* Au₃InSnBi (space group R3): MACE-MPA-0 (machine-learned potential) (remark: without LO-TO splitting) highest-frequency Γ mode without LO–TO splitting 132 cm⁻¹
* In7As2Sb5 (space group R3m), -0.75% uniaxial strain along [11-20]: PET-MAD-S 1.6 (machine-learned potential) (remark: without LO-TO splitting) highest-frequency Γ mode without LO–TO splitting 212 cm⁻¹
* NbTi₂Mo₃ (space group Amm2): r2SCAN meta-GGA intrinsic resistivity at 300 K 30.7 μΩ-cm
* Ge₂LaNbO₆ (space group R3): vdW-DF2 (remark: doubtful: it relaxed to a cell whose proportions differ from the given one's by over 8%) calculated minimum vertical band gap 2.942 eV
* BAl₂N₃ (space group Cmc2₁): DFT (PBEsol) ΔEf -1.32 eV per atom
* Sr₄CdCuP₂As₂ (space group Pm): SevenNet-l3i5 (machine-learned potential) ΔEf -0.84 eV per atom
* HfSeTe (space group P3m1), ε_biax = +3% in the (0001) plane, all other strains zero: r²SCAN+D3(BJ) ⟨dNN⟩ 2.766 Å, distance from hafnium to the closest atom in its first coordination shell 2.694 Å, longest Hf bond length in the first coordination shell 2.909 Å
* CdSnPAs (space group I2₁2₁2₁), ε_biax = +1% in the (100) plane: r2SCAN meta-GGA longest P bond length in the first coordination shell 2.589 Å, strain perpendicular to the (100) plane -1.159 %
* TiNbCN (space group P4/mmm): r2SCAN meta-GGA Debye temperature from elastic constants 823.7 K
* CrCo₈ (space group I4/mmm): PET-OMat-S (machine-learned potential) bulk modulus B 157 GPa
* rhombohedral Al₄C₃, ε_biax = -0.75% in the (112̄0) plane: r2SCAN meta-GGA strain energy 1.588 meV/atom, mean biaxial stress (tension positive) -2.941 GPa
* Sn₂GeSi₅ (space group Pm): r2SCAN meta-GGA ΔEf 0.14 eV per atom
* TiAuSi₂ (space group P4/mmm), fixed TiAuAl₂ cell: DFT (PBEsol) DOS within ~0.2 eV of EF 0.579 states/eV per atom, mean magnitude of the group velocity on the Fermi surface 4.389 10⁵ m/s, Drude plasma energy ħω_p averaged over directions 5.201 eV, ab-plane unscreened plasma frequency 4.872 eV, Drude plasma frequency for light polarized along c 5.804 eV, direction-averaged ρλ 11.04 10⁻¹⁶ Ω m²
* ZrCoAs (space group F-43m), +2.4% biaxial strain in the (001) plane, other dimensions held: r2SCAN meta-GGA lowest ω_opt(Γ) (< 0 if imaginary) 191.9 cm⁻¹
* TaW₅Li₄ (space group Cmmm): r2SCAN meta-GGA mean bond length at the W site for 8-fold coordination 2.740 Å
* TiNiPd₂ (space group P4/mmm): HSE06 hybrid DFT bulk modulus B 201 GPa
* GaAl₂N₂P (space group P3m1), -1.5% strain applied along the [112̄0] axis: r2SCAN meta-GGA average volume per atom 13.6 A^3/atom
* Sc4Se3STe2 (space group C2), -2% biaxial strain in the (010) plane: HSE03+SOC calculated energy gap 1.03 eV
* CrB-type YSi (space group Cmcm), +3% biaxial strain in the (100) plane: HSE06 hybrid DFT DOS within ~0.2 eV of EF 0.443 states/eV per atom, mean magnitude of the group velocity on the Fermi surface 5.433 10⁵ m/s, strain energy 22.01 meV/atom, mean biaxial stress (tension positive) 5.082 GPa
* BaCaW2S8 (space group I-4): SevenNet-0+D3(BJ) (machine-learned potential) (remark: doubtful: the cell and its end members may not have kept one structure) alloy formation enthalpy from the I41/a parent compounds BaWS₄ and CaWS₄ 9.840 meV/atom
* Ta2WTiC2 (space group Pm): HISS calculated energy gap 0.00 eV
* AgZnScSe₃ (space group Cm): DFT (PBEsol) (remark: doubtful) hole effective mass (harmonic mean over directions) 0.835 m0
* Sc₃Zr (space group P4/mmm): DFT (PBEsol) intrinsic resistivity at 300 K 63.8 μΩ-cm
* SnGe₂Si (space group Pmm2): DFT (PBEsol) average volume per atom 24.8 A^3/atom